Task: estimate the DD-r²SCANH result for ordered Mg0.5Zn0.5S0.5Se0.5 (No. 6) (biaxially strained by -1.6% in the (001) plane).
Answer: theoretical lowest direct bandgap 3.715 eV

Q: What does DD-RSH-CAM give for Mg2Al2S2Se3 (P-3m1)?
A: The theoretical lowest direct bandgap is 2.930 eV.

Task: estimate the HSE06 hybrid DFT result for PdSe6Br2 (P-1).
Answer: theoretical lowest direct bandgap 1.517 eV

Task: estimate the PBE0-1/3 result for CaAl2ZrO6 (R32).
Answer: theoretical lowest direct bandgap 6.890 eV

Task: estimate the HSE12 result for CdClI (No. 11) (uniaxial strain ε = +3.6% along [001]).
Answer: theoretical lowest direct bandgap 3.643 eV

Q: What does DFT (PBEsol) give for ordered Sr0.5Ca0.5LaAgTe3 (No. 6)?
A: The theoretical lowest direct bandgap is 0.780 eV.

Task: estimate the r²SCAN+D4 result for C4H4GaI3N2 (No. 2) (biaxially strained by -1.2% in the (010) plane).
Answer: theoretical lowest direct bandgap 2.526 eV

Task: estimate the r²SCAN+D4 result for Bi2Fr9Sb (No. 71).
Answer: theoretical lowest direct bandgap 0.474 eV